Computed values

Sr2NiWO6 (Fm-3m), on the lattice of Ba2NiWO6 by mBJ (remark: doubtful) => conduction-band effective mass 3.09 m₀
tantalum vanadium molybdenum oxide TaVMoO8 (#8), P = 2.5 GPa by r2SCAN => conduction-band effective mass 1.19 m₀
sodium tin tungsten oxide Na6SnWO8 (#3) by optB88-vdW (remark: doubtful) => conduction-band effective mass 1.10 m₀
GeAs2-type SiP2, sheared by +3% between the [010] and [001] axes by r²SCAN+D3(BJ) => conduction-band effective mass 0.32 m₀
HfZrO4 (P-4m2) by GLLB-SC => conduction-band effective mass 1.13 m₀
ordered SnS1.25Se0.75 (#8), (001)-plane biaxial strain: -3% by LDA (remark: doubtful: the gap is so narrow that the bands may be inverted) => conduction-band effective mass 0.35 m₀
La2Ti2O7 (Cmc21) by PBEsol => conduction-band effective mass 1.40 m₀
ordered Ta0.5Nb0.5SbO5 (#6), (001)-plane biaxial strain: -1.2% by PBEsol => conduction-band effective mass 0.49 m₀
TiSiC2 (R3m), +0.8% uniaxial strain along [0001] by PBE => conduction-band effective mass 0.78 m₀
ordered Mg2Cd0.5Zn0.5As2 (#6) by PW91 => conduction-band effective mass 0.06 m₀
SnSiO4 (C2221) by RPBE => conduction-band effective mass 0.62 m₀
O4 Si1 Ti1 (#3), -3.6% [010] uniaxial strain by r2SCAN (remark: doubtful) => conduction-band effective mass 2.00 m₀